Calculated properties

Within optB88-vdW//rev-vdW-DF2, the reaction SiCl4* → SiCl3* + Cl* on Si-terminated CoSi2(111) precovered with 2.7 Me-amd per nm² (1.49 nm² cell, Me-amd: N,N'-dimethylacetamidinate) (remark: the same calculation in rev-vdW-DF2 missed its lab check on clean surfaces' barriers; the layer has a lower arrangement that the search missed; the barrier may be too low, as DFT didn't follow the whole path) is found to have an activation barrier from the adsorbed reactant of 0.76 eV and an energy of the transition state relative to the gas-phase reactant of -0.33 eV.
Within HSE06-D3(BJ)//r2SCAN+rVV10, the reaction O-SiH2(NHtBu)* + NH2 → O-SiH(NHtBu)* + NH3 (hydrogen abstraction by a radical; following O-H* + SiH2(NHtBu)2 → O-SiH2(NHtBu)* + tBuNH2; the grafted Si is bonded to one O of the surface) on α-cristobalite SiO2(101) at a hydroxyl coverage of 4.9 nm⁻² (one OH per silanol Si) (simulation box cross-sectional area: 1.63 nm2) is found to have a computed gap of the thin slab with its surface states (before the step) of 6.12 eV, a highest occupied level of the slab (before the step, relative to vacuum) of -7.12 eV, a lowest unoccupied level of the slab (before the step, relative to vacuum) of -1.00 eV, a computed gap of the thin slab with its surface states (at the transition state) of 3.37 eV, a computed gap of the thin slab with its surface states (after the step, with any gaseous product gone) of 2.92 eV and a highest occupied level of the slab (after the step, with any gaseous product gone, relative to vacuum) of -5.34 eV.
a single Pd adatom at a B step (with a triangular microfacet) of Cu(111) was studied in r2SCAN+rVV10 (remark: this method missed its lab check on barriers), where its hopping barrier on the upper terrace equals 0.041 eV, its hopping barrier along the step's foot equals 0.401 eV, its barrier for descending the step by a hop, from its upper edge equals 0.769 eV, its Ehrlich-Schwoebel barrier by a hop (descent saddle less terrace saddle) equals 0.720 eV, its barrier for descending the step by exchange, from its upper edge equals 0.098 eV and its Ehrlich-Schwoebel barrier by exchange (descent saddle less terrace saddle) equals 0.048 eV.
An In atom (neighbours O at 2.06, 2.16 and 2.18 Å; H at 1.97 Å; nearest metal Zn at 2.80 Å; 1.59 Å from the defect) with the most spin in its sphere at an O vacancy holding one H (charge 0; as H on metal; the missing O was bonded to 2 In and 1 Zn; nearest metals In at 1.6 Å, Zn at 2.4 Å, In at 2.4 Å, Ga at 3.0 Å and In at 3.7 Å) in a-InGaZnO4 (low density, 4.75 g/cc) was studied in LAK on r2SCAN geometries (remark: not checked against measurements; a learned potential made the glass; it may ionize in a larger cell; the isotropic part lacks core polarization; this form is never the stable one in HSE06), where its isotropic ¹¹⁵In hyperfine coupling equals 2794 MHz, its principal ¹¹⁵In hyperfine value (smallest in size) equals 2707 MHz, its principal ¹¹⁵In hyperfine value (middle in size) equals 2717 MHz and its principal ¹¹⁵In hyperfine value (largest in size) equals 2959 MHz.
The La_Hf–V_O pair in HfZrO4 [Pc, no. 7] (polar orthorhombic phase, Hf and Zr in alternate (001) planes, charge -2, spin 1/2, on the O site with 2 Hf and 1 Zr at a mean 2.11 Å, about C1 symmetry, nucleus: Zr with 6 O at 2.05 to 2.38 Å, 5.06 Å from the atom with the most spin) was studied in PBEsol on HSE06 geometries (remark: hardly checked against measurements for such a metal; the orbital term is left out, and may be large; the isotropic part lacks core polarization), where its axial ⁹¹Zr hyperfine coupling b (A∥ = a + 2b) equals 1.66 MHz.
Within r2SCAN meta-GGA, GaAlAs2:Si (P-4m2, [Si] = 6.8×10²⁰ cm⁻³, 3.12% of As sites) (chemically ordered alloy, periodic neutral impurities, r2SCAN lattice of the undoped host, spin-orbit coupling neglected) (remark: not checked against measurements) is found to have a dopant scattering potential for holes (rms matrix element times cell volume, between states 0.55 Å⁻¹ apart and 0.21 eV from the band edge) of 11 eV Å³.
Within ωB97M-V with measured sublimation enthalpies, the reaction Ru(acac)3(g) + 1/2 H2(g) → Ru(s) + Hacac(g) + 2 CH2CO(g) + 5/2 C2H4(g) + CO2(g) (Hacac: acetylacetone (enol), acac: acetylacetonate) (remark: this method missed its lab check) is found to have a reaction enthalpy at 298 K of 3.08 eV.
Within r2SCAN with HSE06 band edges, the Cl_i defect in InAl3P4 [P-43m, no. 215] (ordered alloy) (remark: a lower state may be missing; the guest may have taken a host atom's site; a charge may not be stable; an unsure finite-size correction; the host's gap may be too narrow) is found to have a transition level above valence band (+3/+1) of 0.02 eV and a transition level below conduction band (+3/+1) of 2.39 eV.